DFT (r2SCAN) gives the recoil ejection of MoH from the surface of clean Mo(110) surface after addition of 10.7 H/nm² (whole MoH group kicked away from the surface along its normal, ligands shared with neighbours included, 10 Mo-Mo, 2 Mo-H and 2 H-Mo surface bonds, Mo 1.06 Å below the topmost atom, 0.84 nm² slab cell at 0 K) a ⟨d(Mo-Mo)⟩ to the surface before the kick of 2.88 Å, a mean Mo-H bond length between it and the substrate before the kick of 1.98 Å, a mean H-Mo bond length between it and the substrate before the kick of 2.02 Å, an initial Mo-H bond length within the group of 1.91 Å, an initial net Bader charge of the group of -0.07 e and an initial Bader charge of the Mo recoil atom of 0.35 e.